Calculated properties

DFT-PBEsol run on rutile-type TiO2 with 2 substitutional Ga on the Ti sublattice and 1 vacancy on the O sublattice per 8-formula-unit cell, lowest-energy configuration found, (101) film coherently strained to SnO2, space group P1, ideal rutile axes (remark: not checked against measurements; for one orientation of the dopants; undoped rutile TiO2 comes out much too soft; includes local shifts around the defects) finished: mean polar displacement of Ti along a = 0.159 Å, mean polar displacement of Ti along b = 0.085 Å, mean polar displacement of Ti along c = 0.095 Å
DFT (LDA) run on perovskite SrTiO3:La,Al (1 La_Sr + 1 Al_Ti per 4 f.u.), lowest arrangement found, (111) film clamped to the lattice of SrRuO3, space group P1, pseudocubic axes a ≤ b ≤ c (remark: not checked against measurements; functionals disagree on how polar it is; for one orientation of the dopants; omits the quantum motion that keeps real SrTiO3 non-polar; includes local shifts around the defects) finished: mean polar displacement of Ti along a = 0.002 Å, mean polar displacement of Ti along b = 0.012 Å, mean polar displacement of Ti along c = 0.005 Å